Computed values

ZnIn₂GeO₆ in R3, No. 146
functional: r2SCAN
ε∞: 4.31
frequency of the softest optical mode at the Brillouin-zone center: 110 cm^-1
frequency of the highest optical mode at the Γ point (LO–TO splitting included): 669 cm^-1

Lu₂MoO₆ in C2/c, No. 15
functional: HSE06
ε∞: 4.15
frequency of the softest optical mode at the Brillouin-zone center: 68 cm^-1
frequency of the highest optical mode at the Γ point (LO–TO splitting included): 912 cm^-1

Ba₆La₂In₄O₁₅ in Cc, No. 9
functional: r2SCAN
ε∞: 4.08
frequency of the softest optical mode at the Brillouin-zone center: 33 cm^-1
frequency of the highest optical mode at the Γ point (LO–TO splitting included): 649 cm^-1

Hf3ZrO8 in P-1
functional: HSE06
ε∞: 4.33
frequency of the softest optical mode at the Brillouin-zone center: 88 cm^-1
frequency of the highest optical mode at the Γ point (LO–TO splitting included): 811 cm^-1